Calculated properties

| formula | symmetry | system | functional | result |
|---|---|---|---|---|
| ordered In0.25Ga0.25Al0.5N | #166 | -1% biaxial strain in the (0001) plane | DFT (PBEsol) | calculated smallest direct gap 2.614 eV |
| La2HfZrO7 | Cm | at 15 GPa | DFT (PBEsol) | calculated band gap 3.07 eV |
| Zr2WMo3 | R-3m | - | vdW-DF2 | density of states within about 0.2 eV of the Fermi level 0.586 states/eV per atom |
| Cu-Ga compound CuGa7 | #225 | - | DFT-LDA | energy of formation 0.06 eV/atom |